Simulation summary

At the r²SCAN level, the (001) surface plane of Zr2Zn2In in Cmmm shows a surface energy per unit area of 1.8 J m⁻². According to r2SCAN+rVV10, the (110) surface of Cu2ZnSiTe2Se2 in C2 has a surface energy per unit area of 0.5 J m⁻². According to r²SCAN, NdCoC2 in Cc has an average volume per atom of 13 A^3/atom. At the RPBE level, the (211) surface of NdPd3S4 in Pm-3n (remark: on (211), next to Nd and S) shows a RPBE energy of O2 fragments coadsorbed on neighboring sites of -2.44 eV. According to r2SCAN+rVV10, CaMg4Zn2 in P42/mnm has a crystal density of 2.88 g/cc, a decomposition energy (negative if stable) of 24 meV per atom, a cohesive energy per atom of 1.95 eV atom⁻¹ and a DOS at E_F of 0.55 per eV per atom. At the r2SCAN+U level, V2O5 in Cmcm shows a crystal density of 2.92 g/cc and a decomposition energy (negative if stable) of 42 meV per atom. When V2O5 (Pmmn) is measured, the density is 3.36 g/cm³ (293 K). At the r²SCAN level, Ti3C2 in C2/m shows a crystal density of 4.61 g/cc, a cohesive energy per atom of 6.69 eV atom⁻¹ and a DOS at E_F of 0.504 per eV per atom. According to HSEsol, NbGe38Sb7I8 in R3 has a calculated minimum direct band gap of 1.23 eV, a calculated electronic band gap E_g with SOC included of 1.10 eV, a crystal density of 6.19 g/cc and a decomposition energy (negative if stable) of 78 meV per atom. According to r²SCAN, Y2Nb2C3 in R-3m has a Wulff-shape surface energy Σγ_hkl A_hkl/ΣA_hkl of 1.11 J m⁻², a flatness of the Wulff construction of 1.315, an elongation of the equilibrium crystal shape of 1 and a formation energy of a 5 nm nanoparticle of -0.393 eV atom⁻¹. According to r2SCAN+rVV10, Ag2HgSiSe4 in I-42m has an elongation of the equilibrium crystal shape of 1, a flatness of the Wulff construction of 1.117, a Wulff-shape surface energy Σγ_hkl A_hkl/ΣA_hkl of 0.38 J m⁻², a formation energy of a 5 nm nanoparticle of -0.209 eV atom⁻¹ and a sphericity of the Wulff shape of 0.91. At the r²SCAN level, HfZrC2 in P4/nmm shows a crystal density of 9.54 g/cc, a decomposition energy (negative if stable) of 4 meV per atom, a cohesive energy per atom of 7.86 eV atom⁻¹ and a DOS at E_F of 0.13 per eV per atom. At the r²SCAN level, Ti2Ni3Be in P63/mmc shows a shear modulus of 89 GPa and a Young modulus of 229 GPa.